{"formula": "Hf3Ru2Ni", "sg": "P4/mmm", "xc": "HSE", "V/N [Å³/atom]": 17}
{"formula": "Au₅MgSr", "sg": "I4̄m2, no. 119", "xc": "GGA-PBEsol", "V/N [Å³/atom]": 20}
{"formula": "Al₂BPAs₂", "sg": "P3m1, no. 156", "case": "biaxially strained by -1% in the (0001) plane", "xc": "r²SCAN", "V/N [Å³/atom]": 19}
{"formula": "Os₂S₅", "sg": "C2/m, no. 12", "xc": "r²SCAN", "V/N [Å³/atom]": 20}